Calculated properties

| compound | space group | case | method | V/N [Å3/atom] |
|---|---|---|---|---|
| Ga3Al2InN3P3 | P31m, no. 157 | (11-20) in-plane biaxial strain of +1.5% | GGA-PBE | 17 |